Computed values

DFT-r2SCAN predicts that Ta4GeB [P4/mcc] has a unscreened plasma energy of free electrons of 3.79 eV, a least unscreened plasma energy over polarisations of 3.04 eV, a lowest plasmon of 21.90 eV, a sunlight absorbed by an opaque piece of 45 %, a daylight through a 10 nm film of 19 % and a width of hyperbolic range of 0.00 eV.
DFT-r2SCAN gives Zr2AuAl3 [R-3m] a formation energy of -0.68 eV/atom.
DFT-r2SCAN gives B7 Ir12 Sc2 [P-6] a volume of 12.4 Å³/atom.
DFT-r2SCAN gives Ag8Ga2Al3 [C2/m] a permittivity at 633 nm (ε1) of -11 and a permittivity at 633 nm (ε2) of 26.
DFT-r2SCAN gives Ni3RhPt4 [I4/mmm] a field gradient Vzz (Rh) of -1.35 ×10²¹ V/m² and a field gradient's asymmetry (Rh) of 0.00.
r2SCAN+U gives Ba2NbMoO6 [Fm-3m] a bulk over shear modulus of 1.72, a longitudinal sound speed of 6.65 km/s, a transverse sound speed of 3.80 km/s, a mean sound speed of 4.23 km/s, a Debye temperature of 523 K and a minimum lattice thermal conductivity of 1.4 W/(m K).
DFT-r2SCAN gives Sc2ZrRh3Ge3 [Amm2] (remark: metallic, and in good metals electrons carry most of the heat) a bulk over shear modulus of 2.12, a longitudinal sound speed of 5.80 km/s, a transverse sound speed of 3.12 km/s, a mean sound speed of 3.49 km/s, a Debye temperature of 408 K and a minimum lattice thermal conductivity of 1.0 W/(m K).
DFT-r2SCAN predicts that As3 Pt4 Sr2 Zn1 [P-4m2] has a colour CIELAB (L*) of 76, a colour CIELAB (a*) of -6, a colour CIELAB (b*) of 8 and a colour CIELAB (C*) of 10.
r2SCAN+rVV10 gives Dy5C2Br9 [P21/c] an electron density of states mass of 6.9 m_e, an effective density of conduction states at 300 K of 4.5e+20 per cm³, a distance to the next conduction band of 0.00 eV, a hole mass of 12 m_e, a hole density of states mass of 7.0 m_e and an effective density of valence states at 300 K of 4.7e+20 per cm³.
r2SCAN+U predicts that InUCl6 [R-3] has a magnetic moment of 0.00 μB/atom.
DFT-HSE06 gives Bi2 Hf1 Mg1 Pd2 [I-42d] a calculated band gap of 0.00 eV.
DFT-HSE06 gives Eu2P3N7 [P-421m] a calculated least direct gap of 2.01 eV.
r2SCAN+rVV10 gives Ag1 Cl8 Cs4 Rb3 [C2/m] a hole mass (along b) of 5.1 m_e and a hole mass (along c) of 5.7 m_e.
DFT-r2SCAN gives LaRhSe [P3m1] a wavelength (dip in reflectance) of 400 nm and a reflectance (dip in reflectance) of 37 %.
DFT-r2SCAN predicts that Cu1 Gd2 Ni2 [Immm] has a mean Bader charge (Gd) of 1.29 e, a mean Bader charge (Ni) of -0.96 e and a mean Bader charge (Cu) of -0.65 e.
r2SCAN+U+rVV10 gives Ag2 Cl8 K3 Ni1 [P-3m1] a volume of 26.2 Å³/atom.
r2SCAN+rVV10 gives Ta2 Te6 W1 [C2/m] a resistivity times mean free path along worst axis of 113 ×10⁻¹⁶ Ω m².
DFT-r2SCAN gives N3 Nb1 Sr2 [C2/c] an electron mass (at 4° from the normal to the bc plane) of 1.1 m_e, an electron mass (along b) of 4.0 m_e and an electron mass (at 4° from c) of 4.2 m_e.
DFT-r2SCAN predicts that La4Ti2O4Se5 [Cmc21] has a calculated least direct gap of 0.95 eV.
r2SCAN+rVV10 predicts that C9H11CdClN6O [P-1] has a bulk over shear modulus of 1.82, a longitudinal sound speed of 2.85 km/s, a transverse sound speed of 1.61 km/s, a mean sound speed of 1.79 km/s, a Debye temperature of 241 K and a minimum lattice thermal conductivity of 0.69 W/(m K).
r2SCAN+rVV10 shifted to the HSE06 gap gives C23H27N3O3S [P1] a refractive index at long wavelengths of 2.02, an electronic permittivity of 4.09, a birefringence at long wavelengths of 0.893, a birefringence at 589 nm of 3.823, an onset of direct absorption at 1 per μm of 2.06 eV and a calculated onset above band gap of 0.01 eV.
DFT-r2SCAN gives Mg1 Zn2 Zr2 [Cmmm] a width of hyperbolic range of 0.00 eV and a mean interband ε2 from 800 to 2500 nm of 29.
DFT-r2SCAN gives Ag5 La1 Sc4 [P4/mmm] an absorption of a small sphere in water (400 to 700 nm) of 27 μm²/μm³ and an absorption of a small sphere in water (700 to 1350 nm) of 8.3 μm²/μm³.
DFT-r2SCAN predicts that Al4 Mo2 Sc1 [I4/mmm] has a nearest neighbours (Al–Al) of 2.59 Å, a nearest neighbours (Mo–Mo) of 2.65 Å and a nearest neighbours (Sc–Al) of 2.84 Å.
DFT-r2SCAN gives ordered Hf0.5Zr0.5AsTe [Imm2] an interband ε2 (0.5 eV) of 24, an interband ε2 (0.75 eV) of 21, an interband ε2 (1 eV) of 17, an interband ε2 (1.25 eV) of 21, an interband ε2 (1.5 eV) of 17 and an interband ε2 (2 eV) of 12.
r2SCAN+rVV10 shifted to the HSE06 gap predicts that Cu1 La1 Se1 Sr1 Te2 [Cmcm] has a refractive index at long wavelengths of 2.80, an electronic permittivity of 7.82, a refractive index at 589 nm of 3.25, a birefringence at long wavelengths of 0.009, a birefringence at 589 nm of 0.152 and an onset of direct absorption at 1 per μm of 1.97 eV.
DFT-r2SCAN gives Pu3As2O2 [C2/m] a states at Fermi level with spin-orbit coupling of 0.93 per eV per atom.
r2SCAN+rVV10 shifted to the HSE06 gap predicts that C7H6BrN3O [P-1] has an onset of direct absorption at 1 per μm of 3.91 eV, a calculated onset above band gap of 0.06 eV, an onset of direct absorption at 10 per μm of 4.01 eV, a direct absorption at 589 nm of 0.00 per μm and an efficiency of an ideal solar cell 0.5 μm thick by direct absorption of 0.1 %.
r2SCAN+rVV10 gives SrMnGaP [P4/nmm] a field gradient Vzz (P) of -0.88 ×10²¹ V/m² and a field gradient's asymmetry (P) of 0.00.
DFT-r2SCAN predicts that YScAuIn [F-43m] has a states at the Fermi level of 0.55 per eV per atom.
DFT-r2SCAN predicts that Cd2 Cl2 P1 [P21/c] has a hole mass (along c) of 0.37 m_e, a hole mass (along b) of 0.41 m_e and a hole mass (normal to the bc plane) of 23 m_e.
DFT-r2SCAN predicts that Y2Ir7B3 [P6/mmm] has an interband ε2 (3 eV) of 22 and an interband ε2 (5 eV) of 9.0.